DFT results

Calculations on the reaction CH2CHCH* → C2H2* + CH2* on Si-terminated NiSi2(111) with rev-vdW-DF2 (remark: this method missed its lab check) yield an energy barrier for the surface reaction from the adsorbed initial state of 1.98 eV.
With RPBE//rev-vdW-DF2, we obtain for the reaction CH2C(CH2)OH* → CH2C(CH2)O* + H* on Cu(111) an energy barrier for the surface reaction from the adsorbed initial state of 1.00 eV.
Calculations on cleavage of fluorine from surface-bound CF3CCHC(CF3)O, with CF3CCHC(CF2)O and F both staying adsorbed, on θ-CuAl2(001) terminated by aluminum with r2SCAN+rVV10//rev-vdW-DF2 (remark: the same calculation in rev-vdW-DF2 missed its lab check; the surface itself rearranges) yield an energy barrier for the surface reaction from the adsorbed initial state of 0.46 eV.
Calculations on the elementary step *SiH → *H + *Si on Mo(321) with rev-vdW-DF2 (remark: this method missed its lab check) yield an energy barrier for the surface reaction from the adsorbed initial state of 0.03 eV.
Calculations on the CHNH* fragmentation step giving CH* + NH* on an Ru(10-15) slab with r2SCAN+rVV10//rev-vdW-DF2 (remark: the same calculation in rev-vdW-DF2 missed its lab check) yield an energy barrier for the surface reaction from the adsorbed initial state of 0.89 eV.
Calculations on the reaction CH3C* → CH3* + C* on Sc/Si-terminated ScSi(010) (axes c < a < b) with optB88-vdW//rev-vdW-DF2 (remark: the same calculation in rev-vdW-DF2 missed its lab check) yield an energy barrier for the surface reaction from the adsorbed initial state of 1.43 eV.
Calculations on the reaction Ti(N(CH3)2)4* → Ti(N(CH3)2)3* + N(CH3)2* on Si-terminated C54-TiSi2(111) precovered with 8.8 Si per nm² (periodic surface cell of 1.82 square nanometres) with RPBE//rev-vdW-DF2 (remark: the barrier may be far too high, as the path may not begin at the reactant's lowest pose; the search may have missed a lower arrangement of the layer; DFT didn't follow the whole path; the reactant is unbound in this method, so this means little) yield an energy barrier for the surface reaction from the adsorbed initial state of 0.73 eV.
Calculations on the reaction Ti(CH3C(CH2)CH3)F3* → TiF3* + CH3C(CH2)CH3* on Al-terminated γ-TiAl(110) with rev-vdW-DF2 (remark: this method missed its lab check) yield an energy barrier for the surface reaction from the adsorbed initial state of 0.79 eV.
With rev-vdW-DF2, we obtain for the splitting of surface-bound HF into adsorbed fluorine and hydrogen atoms on Si-terminated TaSi2(10-12) (remark: this method missed its lab check) an energy barrier for the surface reaction from the adsorbed initial state of 0.17 eV and an ETS − E(gas-phase reactant) of -0.05 eV.
With optB88-vdW//rev-vdW-DF2, we obtain for the elementary step CH3CH2CH2* → CH3CHCH2* + H* on the N-terminated (10-11) surface of ε-phase TaN (remark: the same calculation in rev-vdW-DF2 missed its lab check) an energy barrier for the surface reaction from the adsorbed initial state of 0.27 eV.
Calculations on the reaction Al(N(CH3)2)2F* → Al(N(CH3)2)F* + N(CH3)2* on Al/Rh-terminated RhAl(110) with RPBE//rev-vdW-DF2 yield an energy barrier for the surface reaction from the adsorbed initial state of 0.70 eV and an ETS − E(gas-phase reactant) of -0.50 eV.
Calculations on Ti(NH3)F4* → TiF4* + NH3* on N/Ti-terminated TiN(100) with rev-vdW-DF2 (remark: this method missed its lab check) yield an energy barrier for the surface reaction from the adsorbed initial state of 1.21 eV.
Calculations on the reaction Rh(C2H4)2(Cp)* → Rh(cyclo[CCHCHCHCH])(C2H4)2* + H* on Rh(111) precovered with 5.7 NH per nm² (periodic surface cell of 1.57 square nanometres) with rev-vdW-DF2 (remark: this method missed its lab check on clean surfaces' barriers) yield an energy barrier for the surface reaction from the adsorbed initial state of 0.83 eV.
Calculations on Al(CH3)Cl2* → Al(CH3)Cl* + Cl* on Ni(111) with r2SCAN+rVV10//rev-vdW-DF2 (remark: the same calculation in rev-vdW-DF2 missed its lab check; a bond is so stretched that an adsorbate may be little more than its pieces) yield an energy barrier for the surface reaction from the adsorbed initial state of 0.07 eV.
Calculations on the reaction CH3N* → CH3* + N* on Co/Si-terminated CoSi2(110) with RPBE//rev-vdW-DF2 yield an energy barrier for the surface reaction from the adsorbed initial state of 2.50 eV.
Calculations on the SiCl(CH3)2* fragmentation step giving SiClCH3* + CH3* on an Ir(111) slab with RPBE//rev-vdW-DF2 yield an energy barrier for the surface reaction from the adsorbed initial state of 0.66 eV.
With RPBE//rev-vdW-DF2, we obtain for H loss from CH2NH* to give CH2N* and H* on the Si-terminated (210) facet of HfSi (axis convention b < c < a) an energy barrier for the surface reaction from the adsorbed initial state of 1.12 eV and an ETS − E(gas-phase reactant) of 0.07 eV.
With r2SCAN+rVV10//rev-vdW-DF2, we obtain for CHOH* dissociation to COH* + H* on the Al3Sc(111) surface exposing both Al and Sc (remark: the same calculation in rev-vdW-DF2 missed its lab check) an energy barrier for the surface reaction from the adsorbed initial state of 1.48 eV.
Calculations on Cl loss from adsorbed Mo(NH2)Cl3 to give Mo(NH2)Cl2* and Cl* on β-Mo2N(001) with Mo/N termination with RPBE//rev-vdW-DF2 yield an energy barrier for the surface reaction from the adsorbed initial state of 0.54 eV.
With RPBE//rev-vdW-DF2, we obtain for RuCl2(a) → RuCl(a) + Cl(a) on the Al-terminated (100) face of RuAl an energy barrier for the surface reaction from the adsorbed initial state of 0.27 eV.
Calculations on the reaction NbCp2* → Nb(cyclo[CCHCHCHCH])(Cp)* + H* on Si-terminated NbSi2(10-12) with r2SCAN+rVV10//rev-vdW-DF2 (remark: the same calculation in rev-vdW-DF2 missed its lab check) yield an energy barrier for the surface reaction from the adsorbed initial state of 0.42 eV.
Calculations on the elementary step CH3NH* + * → CH3* + NH* on Si-terminated Mo5Si3(110) with RPBE//rev-vdW-DF2 yield an energy barrier for the surface reaction from the adsorbed initial state of 2.49 eV.
With rev-vdW-DF2, we obtain for SiH2Cl* -> SiHCl* + H* on PtSi(011) with Si termination, in the b < a < c setting (remark: this method missed its lab check) an energy barrier for the surface reaction from the adsorbed initial state of 0.50 eV.
Calculations on the reaction Al(EtCp)Cl* → AlCl* + (EtCp)* on Al/Ni-terminated NiAl(110) with RPBE//rev-vdW-DF2 (remark: the saddle has no imaginary mode on a rigid slab) yield an energy barrier for the surface reaction from the adsorbed initial state of 0.71 eV.